First-principles data

Crystal  Space group  Case  Functional  Result
rhombohedral BiAlO3  R3c  +0.8% biaxial strain in the (11-20) plane  DFT (r2SCAN)  strain energy per atom 1.192 meV atom⁻¹; average in-plane normal stress (+ tensile, − compressive) 2.118 GPa
cubic MnPdNi4  F-43m  -  MACE-MPA-0 (machine-learned potential)  modulus of rigidity (Hill average) 71.07 GPa; Hill-averaged Young's modulus 186.3 GPa; c11 247.1 GPa; c12 122.5 GPa; c44 77.63 GPa; Hill-averaged Poisson ratio 0.311